r2SCAN+rVV10 run on niobium oxytrifluoride (NbOF3) (space group Cmcm) finished: modulus of rigidity = 51 GPa, Young's modulus E = 125 GPa
DFT (r2SCAN) run on ZnBe4PoTe4 (space group R3m) finished: formation energy from the elements = -0.40 eV per atom